Q: What does harmonic transition-state theory on optB88-vdW//rev-vdW-DF2 give for the elementary step Zn(C2H5)2* → Zn(C2H5)* + C2H5* on Mo(110) at an F precoverage of 10.7 nm⁻² (slab area 1.12 × 10⁻¹⁴ cm² per cell) (remark: the same calculation in rev-vdW-DF2 missed its lab check on clean surfaces' barriers; the layer rearranges into a higher form than its reference, and a lower one may exist; an adsorbed state may be short-lived; the layer has a lower arrangement that the search missed; no saddle, as the path falls straight to the products; may be too fast, as any rise to the separated fragments isn't counted)?
A: The log10 of the forward rate constant in s⁻¹ (200 °C) is 10.1, the log10 of the forward rate constant in s⁻¹ (300 °C) is 10.5 and the log10 of the forward rate constant in s⁻¹ (400 °C) is 10.7.

Task: estimate the harmonic transition-state theory on RPBE//rev-vdW-DF2 result for the reaction Hf(HN(CH3)2)(N(CH3)2)3(NH)* → Hf(N(CH3)2)3(NH)* + HN(CH3)2* on Hf/N-terminated HfN(100) (remark: no saddle was found on the path).
Answer: log10 of the forward rate constant in s⁻¹ (200 °C) 11.8, log10 of the forward rate constant in s⁻¹ (300 °C) 12.2, log10 of the forward rate constant in s⁻¹ (400 °C) 12.5 and log10 of the backward rate constant in s⁻¹ (300 °C, per site at unit coverages) 1.1

Q: What does harmonic transition-state theory on r2SCAN+rVV10//rev-vdW-DF2 give for the Ni2Al3(10-11) surface reaction Al(CH2CHCH2)(N(CH3)2) → Al(CH2CHCH2) + N(CH3)2 (Al termination, all species adsorbed) (remark: the same calculation in rev-vdW-DF2 missed its lab check on barriers)?
A: The log10 of the forward rate constant in s⁻¹ (200 °C) is 4.3, the log10 of the forward rate constant in s⁻¹ (300 °C) is 5.8, the log10 of the forward rate constant in s⁻¹ (400 °C) is 6.9 and the log10 of the backward rate constant in s⁻¹ (300 °C, per site at unit coverages) is 8.5.

Q: What does harmonic transition-state theory on rev-vdW-DF2 give for the reaction Rh(hfac)(CO)2* → Rh(CO)2* + hfac* on Rh(211) precovered with 11.2 B per nm² (1.78 nm² cell, hfac: hexafluoroacetylacetonate) (remark: this method missed its lab check on clean surfaces' barriers; the surface itself rearranges; DFT didn't follow the whole path; may be too fast, as any rise to the separated fragments isn't counted)?
A: The log10 of the forward rate constant in s⁻¹ (200 °C) is 4.9, the log10 of the forward rate constant in s⁻¹ (300 °C) is 6.3, the log10 of the forward rate constant in s⁻¹ (400 °C) is 7.4 and the log10 of the reaction probability per collision from the gas (300 °C) is 0.0.